Calculated properties

Within DFT (r2SCAN), monoclinic PbSn₂ZnTe₄ (P2/m, No. 10) is found to have a calculated band gap of 0.0 eV.
Within DFT-PBEsol, tetragonal Ag₂MnSiS₄ (I4̄2m, No. 121) (FM configuration) is found to have a calculated band gap of 0.8 eV.
rhombohedral Mn₃WO₆ (R3̄, No. 148) (-1% axial strain in the [112̄0] direction) was studied in GW (G₀W₀@r2SCAN) (remark: not the ground state), where its calculated band gap equals 2.1 eV.
tetragonal calcium bismuth tantalate (CaBi₂Ta₂O₉) (I4/mmm, No. 139) was studied in hybrid DFT (HSE06), where its calculated band gap equals 3.5 eV.
Within rVV10, triclinic C₁₂H₁₂N₂S₂ (P1̄, No. 2) (at a pressure of 3 GPa) is found to have a calculated band gap of 2.0 eV.
tetragonal calcium sulfate (CaSO₄) (I4₁/a, No. 88) (lattice fixed to that of CaSeO₄) was studied in HSE06@PBE, where its calculated band gap equals 7.5 eV.
orthorhombic SrPtH₄ (Immm, No. 71) (applied [001]–[100] shear of +1.12%) was studied in revTPSS, where its calculated band gap equals 1.8 eV.
Within r2SCAN+D3(BJ), monoclinic C₁₀H₆B₂F₄N₄ (C2/m, No. 12) (at a pressure of 2 GPa) is found to have a calculated band gap of 3.9 eV.
trigonal Ca₃Mg₆Sb₂PAs₃ (P31m, No. 157) was studied in evGW0@r2SCAN, where its calculated band gap equals 2.2 eV.
Within M06-SX, trigonal Ba₃Fe₂GeO₉ (P3̄m1, No. 164) (lattice fixed to that of Ba₃Fe₂SnO₉) is found to have a calculated band gap of 0.0 eV.
Within hybrid DFT (HSE06), hexagonal UCuSb (P6₃/mmc, No. 194) is found to have a calculated band gap of 0.0 eV.
Within GLLB-SC, tetragonal Ag₂PbSiO₄ (I4̄, No. 82) (at a pressure of 12 GPa) is found to have a calculated band gap of 3.0 eV.